DFT results

We ran r2SCAN meta-GGA on a (001) film of Rh₃Ti₂ (~8 Å thick) and found that its density of states within about 0.2 eV of the Fermi energy is 0.976 states/eV per atom.

We ran r2SCAN meta-GGA on the (110) surface of Ti3Fe4Ga (space group P4/mmm) (4.1 Å film) (remark: doubtful) and found that its density of states within about 0.2 eV of the Fermi energy is 0.765 states/eV per atom, its spin polarization around the Fermi energy is -42.26 % and its max. atomic spin moment m_s is 2.307 μ_B.

When the (010) surface of Nb₁₁Hf (space group No. 65) (20.9 Å slab) is calculated with r2SCAN meta-GGA, the density of states within about 0.2 eV of the Fermi energy is 1.377 states/eV per atom.

When the (001) surface of NiHf₂Ge₂ (space group No. 12) (8.5 Å slab) is calculated with DFT-LDA, the density of states within about 0.2 eV of the Fermi energy is 0.977 states/eV per atom.

We ran HSE06 hybrid DFT on a (101) film of PtRu₂Sc₃ (≈12-Å-thick layer, film plane {310} in the underlying cubic frame, outermost Ru exchanged for Co) (remark: doubtful: the result may owe much to the strain of another method's geometry) and found that its density of states within about 0.2 eV of the Fermi energy is 0.362 states/eV per atom and its spin polarization around the Fermi energy is -7.10 %.

When a (10-10) film of CuSe₂ (≈10 Å thick, Se → Te substitution at the outermost Se sites) is calculated with r2SCAN meta-GGA, the density of states within about 0.2 eV of the Fermi energy is 0.485 states/eV per atom.

When Cd₂Hg (space group No. 139) is calculated with r2SCAN meta-GGA, the density of states within about 0.2 eV of the Fermi energy is 0.279 states/eV per atom and the average electron speed at the Fermi level is 12.94 10⁵ m/s.

We ran AM05 on the (101) surface of Ag₅ZrMg₄ (space group No. 123) (12.4 Å slab) (remark: doubtful) and found that its density of states within about 0.2 eV of the Fermi energy is 0.462 states/eV per atom.

We ran HISS on V3PN (space group Cmcm) and found that its density of states within about 0.2 eV of the Fermi energy is 0.337 states/eV per atom.

When the (11-20) surface of PdS (space group P63/mmc) (10.8 Å film) is calculated with DFT (PBEsol), the density of states within about 0.2 eV of the Fermi energy is 0.515 states/eV per atom.

When the (100) surface of RhZrMg₂ (space group No. 139) (10.7 Å slab) is calculated with DFT (PBEsol), the density of states within about 0.2 eV of the Fermi energy is 0.735 states/eV per atom.

When the (110) surface of BiAu₂Mg (space group No. 123) (9.7 Å slab) is calculated with r²SCAN+D4, the density of states within about 0.2 eV of the Fermi energy is 0.319 states/eV per atom.

We ran OFR2 on CuPd₈ (space group No. 139) and found that its density of states within about 0.2 eV of the Fermi energy is 1.637 states/eV per atom.

We ran r²SCAN+SOC on the (0001) surface of Rh₃Ta (space group No. 194) (8.8 Å slab) and found that its density of states within about 0.2 eV of the Fermi energy is 1.180 states/eV per atom.

When the (10-10) surface of BaNi2Ge (space group P63/mmc) (3.6 Å film) is calculated with DFT-LDA (remark: doubtful), the density of states within about 0.2 eV of the Fermi energy is 1.254 states/eV per atom.

When the (110) surface of Al₃Au₄ (space group No. 139) (9.8 Å slab) is calculated with SCAN+rVV10, the density of states within about 0.2 eV of the Fermi energy is 0.299 states/eV per atom.

When the (110) surface of NiRu₄Zr₅ (space group No. 123) (6.8 Å slab) is calculated with HSE06 hybrid DFT, the density of states within about 0.2 eV of the Fermi energy is 0.514 states/eV per atom.

When a sheet of TaZr₃S₈ (space group No. 166) (2-layer-thick film) is calculated with DFT (PBEsol), the density of states within about 0.2 eV of the Fermi energy is 0.356 states/eV per atom.

When the (11-20) surface of SnInY₄C₂ (space group No. 187) (7.1 Å slab) is calculated with DFT (PBEsol) (remark: doubtful), the density of states within about 0.2 eV of the Fermi energy is 0.584 states/eV per atom.

When the (100) surface of AlZnBaSi₂ (space group No. 119) (4.4 Å slab) is calculated with r2SCAN meta-GGA, the density of states within about 0.2 eV of the Fermi energy is 0.773 states/eV per atom.

We ran HSE06 hybrid DFT on TaCs₂Br₂I₄ (space group No. 12) and found that its density of states within about 0.2 eV of the Fermi energy is 0.373 states/eV per atom.

We ran r2SCAN meta-GGA on CsCl-type CdTm (space group No. 221) and found that its density of states within about 0.2 eV of the Fermi energy is 3.915 states/eV per atom, its average electron speed at the Fermi level is 1.075 10⁵ m/s, its spin polarization around the Fermi energy is -86.49 % and its max. atomic spin moment m_s is 1.500 μ_B.

When the (001) surface of W₂V (space group No. 139) (13.9 Å slab) is calculated with HSE06 hybrid DFT, the density of states within about 0.2 eV of the Fermi energy is 0.786 states/eV per atom.

We ran r²SCAN+SOC on the (100) surface of Nb5Pd2 (space group I4/mmm) (6.6 Å film) and found that its density of states within about 0.2 eV of the Fermi energy is 1.182 states/eV per atom.

When a (101) film of In₂Co (≈8 Å thick, Co → Fe substitution at the outermost Co sites) is calculated with HSE06 hybrid DFT (remark: doubtful: the cells may be in different spin or electronic states, so their differences needn't come from the stated change), the density of states within about 0.2 eV of the Fermi energy is 0.308 states/eV per atom.

When the (110) surface of NbTiHfSi₆ (space group No. 44) (9.1 Å slab) is calculated with DFT (PBEsol), the density of states within about 0.2 eV of the Fermi energy is 0.527 states/eV per atom.

When the (111) surface of RhCa₂ (space group No. 225) (7.9 Å slab) is calculated with MS0, the density of states within about 0.2 eV of the Fermi energy is 0.778 states/eV per atom.

When Sm2O3 (space group P-3m1) is calculated with HSE06 hybrid DFT (remark: doubtful: the run may have ended in a false, metastable or unconverged electronic or spin state), the density of states within about 0.2 eV of the Fermi energy is 0.851 states/eV per atom and the spin polarization around the Fermi energy is 100 %.

We ran DFT (PBEsol) on the (010) surface of VTiZr₃N₅ (space group No. 44) (4.4 Å slab) (remark: not the ground state) and found that its density of states within about 0.2 eV of the Fermi energy is 0.573 states/eV per atom, its spin polarization around the Fermi energy is 14.17 % and its max. atomic spin moment m_s is 0.797 μ_B.

We ran PBEsol+SOC on IrCoGe2 (space group P4/mmm) and found that its density of states within about 0.2 eV of the Fermi energy is 0.754 states/eV per atom, its max. atomic spin moment m_s is 0.454 μ_B and its maximum magnitude of the site-projected orbital moment is 0.034 μ_B.

When the (11-20) surface of Pt₂YSrP₂ (space group No. 164) (6.1 Å slab) is calculated with HSE06 hybrid DFT, the density of states within about 0.2 eV of the Fermi energy is 0.521 states/eV per atom.

We ran HSE06 hybrid DFT on Al₂IrRu₃Ta₂ (space group No. 99) and found that its density of states within about 0.2 eV of the Fermi energy is 0.343 states/eV per atom.